Simulation summary

[transition-state theory on ωB97M-V//r²SCAN+rVV10] amorphous Al2O3 with 7.2 OH per nm², reaction C5H15N2Si* + H* → CH4 + C4H12N2Si* at a full inhibitor layer of tris(dimethylamino)(methyl)silane (bound by SiMe(NMe2)3 + H* → SiC5H15N2* + C2H7N; 1.8 per nm²), 1.11 nm² cell (remark: r2SCAN+rVV10 missed its lab check on layers' densities and losses; one patch of a glass that a learned potential made; the slab has a lower form; with estimated vibrations): base-10 logarithm of the forward rate constant in s⁻¹ at 250 °C = -2.0